SevenNet-l3i5 (machine-learned potential) predicts that Ca2SiSe5 in Cm has a ΔH_f of -1.07 eV atom⁻¹.
N12 gives AsNO in Cc (on the lattice of PNO) a calculated E_g (direct) of 3.743 eV.
PET-OMAD-S (machine-learned potential) predicts that HfZrPtTe4S2 in Cm (remark: doubtful: it includes the strain energy of another functional's geometry) has a ΔH_f of -0.73 eV atom⁻¹.
TASK predicts that Li2CdPbBr6 in R3 has an orientationally averaged effective hole mass (harmonic average) of 1.663 m_0.